When trigonal selenium is calculated with B3PW91 (remark: doubtful: it includes the strain energy of another functional's geometry), the ΔE relative to P3121 is -0.10 meV atom⁻¹.